{"formula": "La7PdNb24O72", "sg": "P1, No. 1", "xc": "DFT (r2SCAN)", "average volume per atom [Å³/atom]": 14}
{"formula": "LuTe3", "sg": "Cmcm, No. 63", "xc": "r2SCAN+rVV10", "average volume per atom [Å³/atom]": 29}
{"formula": "SrNi2Si2N", "sg": "I4/mmm, No. 139", "xc": "DFT (r2SCAN)", "average volume per atom [Å³/atom]": 14}
{"formula": "Sr23MgSn4O32", "sg": "Cmmm", "case": "no spin", "xc": "r2SCANh", "average volume per atom [Å³/atom]": 17}